According to HSE12, a film with its surfaces parallel to the (110) planes of In<sub>2</sub>Cs<sub>2</sub>As<sub>2</sub>S (about 12 Å thick, orientation given in the ordered crystal's axes, with thallium in place of the outermost cesium) has a calculated lowest direct bandgap of 2.186 eV.
According to LDA, a nanosheet of SnTiZrS<sub>6</sub> in No. 146 (2L) (remark: doubtful: the cells may differ in a second way, such as a distortion that only some of them made, so their differences needn't come from the stated change) has a calculated lowest direct bandgap of 0.809 eV.